Simulation summary

We ran r2SCAN on FeTi2P3O12 (space group R-3c) and found that its magnetisation is 0.16 T.
We ran r2SCAN on V3Mn3Ag2O12 (space group C2/c) and found that its magnetisation is 0.67 T.